Task: estimate the HSE06 on r2SCAN geometries result for a Ga atom (bonded to 4 O; 3.14 Å from the defect) at an O vacancy holding one H (charge +1; as H on metal; the missing O was bonded to 3 In; nearest metals In at 2.0 Å, In at 2.1 Å, In at 2.4 Å, Ga at 3.1 Å and Zn at 3.3 Å) in amorphous 2:3:1 indium-gallium-zinc oxide (remark: such values missed their lab check; a learned potential made the glass).
Answer: ⁷¹Ga quadrupolar coupling constant C_Q -15.7 MHz

Q: What does HSE06 on r2SCAN geometries give for a Ga atom (bonded to 4 O; 3.60 Å from the defect) at interstitial H (charge -1; as H on metal; nearest metals Ga at 1.5 Å, Ga at 2.6 Å, Ga at 2.6 Å, Ga at 2.7 Å and Ga at 3.4 Å) in non-crystalline Ga2O3 (remark: such values missed their lab check; a learned potential made the glass; usually not the lowest form at this charge)?
A: The ⁷¹Ga quadrupolar coupling constant C_Q is 11.5 MHz.

Task: estimate the HSE06 on r2SCAN geometries result for a Ga atom (bonded to 4 O at 1.81 to 1.88 Å) (the 3rd highest in coupling of 4 such) in a-GaZnO (Ga:Zn = 5:1) (undefected host, quenched structure no. 6) (remark: such values missed their lab check; a learned potential made the glass).
Answer: ⁷¹Ga quadrupolar coupling constant C_Q 13.9 MHz

Q: What does r²SCAN give for a Ga atom (bonded to 4 O at 1.83 to 1.86 Å) in amorphous 1:3:2 indium-gallium-zinc oxide (undefected host, quenched structure no. 8) (remark: such values missed their lab check; a learned potential made the glass)?
A: The ⁷¹Ga quadrupolar coupling constant C_Q is 10.6 MHz and the quadrupolar asymmetry is 0.77.

Task: estimate the HSE06 on r2SCAN geometries result for a Ga atom (bonded to 4 O at 1.84 to 1.91 Å) (the lower in coupling of 2 such) in amorphous Ga-Zn oxide (Ga:Zn = 1:1) (defect-free, quenched sample 8) (remark: such values missed their lab check; a learned potential made the glass).
Answer: ⁷¹Ga quadrupolar coupling constant C_Q -22.6 MHz

Task: estimate the r²SCAN result for a Ga atom (bonded to 4 O; 3.55 Å from the defect) at an O vacancy with one H 2.6 Å away (charge -1; as H on metal; the missing O was bonded to 2 In and 2 Zn; the metals nearest to the vacant site are In at 1.6 Å, In at 1.9 Å, Zn at 2.6 Å, Zn at 2.7 Å and Zn at 2.9 Å) in amorphous 5:1:6 indium-gallium-zinc oxide (remark: such values missed their lab check; a learned potential made the glass; it may ionize in a larger cell; metals trap two of the electrons, and in HSE06 such forms are almost never as stable as charge +1).
Answer: ⁷¹Ga quadrupolar coupling constant C_Q -11.7 MHz and quadrupolar asymmetry 0.84

Task: estimate the LAK on r2SCAN geometries result for a Ga atom (bonded to 4 O; 3.16 Å from the defect) at an O vacancy holding one H (charge +1; as H on metal; the missing O was bonded to 1 Ga and 2 Zn; nearest metals Ga at 1.7 Å, Zn at 1.9 Å, Zn at 2.1 Å, Ga at 3.2 Å and Zn at 3.2 Å) in a-GaZnO (Ga:Zn = 1:5) (remark: such values missed their lab check; a learned potential made the glass; the sign means little, as η is near 1).
Answer: ⁷¹Ga quadrupolar coupling constant C_Q -8.7 MHz

Task: estimate the HSE06 on r2SCAN geometries result for a Ga atom (bonded to 4 O and 1 H; to 4 O without the defect; 1.84 Å from the defect) at an O vacancy holding two H (charge 0; as two H on metals; the missing O was bonded to 1 In, 1 Ga and 2 Zn; nearest metals Zn at 1.9 Å, Zn at 2.0 Å, In at 2.2 Å, Ga at 2.3 Å and Ga at 3.6 Å) in amorphous 1:4:1 indium-gallium-zinc oxide (remark: such values missed their lab check; a learned potential made the glass; includes a lasting rearrangement of the glass).
Answer: ⁷¹Ga quadrupolar coupling constant C_Q -14.2 MHz

Task: estimate the LAK on r2SCAN geometries result for a Ga atom (bonded to 4 O; 3.94 Å from the defect) at an O vacancy with one H 3.5 Å away (charge -1; as H on metal; the missing O was bonded to 1 In and 2 Ga; the metals nearest to the vacant site are In at 1.5 Å, Ga at 1.7 Å, In at 2.6 Å, Ga at 2.9 Å and Ga at 3.2 Å) in amorphous 1:2:1 indium-gallium-zinc oxide (remark: such values missed their lab check; a learned potential made the glass; metals trap two of the electrons, and in HSE06 such forms are almost never as stable as charge +1).
Answer: ⁷¹Ga quadrupolar coupling constant C_Q 22.1 MHz

Q: What does r²SCAN give for a Ga atom (bonded to 4 O at 1.81 to 1.90 Å) (the higher in coupling of 2 such) in a-GaZnO (Ga:Zn = 2:1) (undefected host, quenched structure no. 4) (remark: such values missed their lab check; a learned potential made the glass)?
A: The ⁷¹Ga quadrupolar coupling constant C_Q is -12.2 MHz and the quadrupolar asymmetry is 0.63.

Q: What does HSE06 on r2SCAN geometries give for a Ga atom (bonded to 4 O; 3.70 Å from the defect) at an O vacancy (charge 0; the missing O was bonded to 3 Zn; nearest metals Zn at 1.6 Å, Zn at 1.7 Å, Zn at 2.1 Å, Zn at 3.0 Å and Zn at 3.0 Å) in amorphous 1:1:4 indium-gallium-zinc oxide (remark: such values missed their lab check; a learned potential made the glass)?
A: The ⁷¹Ga quadrupolar coupling constant C_Q is -15.0 MHz.

Q: What does HSE06 on r2SCAN geometries give for a Ga atom (bonded to 4 O; 3.82 Å from the defect) at an O vacancy with one H 2.3 Å away (charge -1; as H on metal; the missing O was bonded to 3 In; the metals nearest to the vacant site are In at 1.5 Å, In at 1.9 Å, In at 2.3 Å, In at 3.1 Å and In at 3.5 Å) in amorphous In-Ga-Zn oxide (In:Ga:Zn = 10:1:1) (remark: such values missed their lab check; a learned potential made the glass; it may ionize in a larger cell; metals trap two of the electrons, and in HSE06 such forms are almost never as stable as charge +1)?
A: The ⁷¹Ga quadrupolar coupling constant C_Q is 14.2 MHz.